Simulation summary

Task: estimate the GGA-PBEsol result for AuCd-type IrMo (biaxial ε∥ = -2%, (001) plane).
Answer: first-shell Ir bond distance (max.) 2.799 angstrom and ε⊥ (normal to the (001) plane) 1.307 %

Task: estimate the r²SCAN result for HfIrCu [Cmcm] (-1.6% biaxial strain in the (010) plane).
Answer: first-shell Ir bond distance (max.) 3.097 angstrom and ε⊥ (normal to the (010) plane) 1.913 %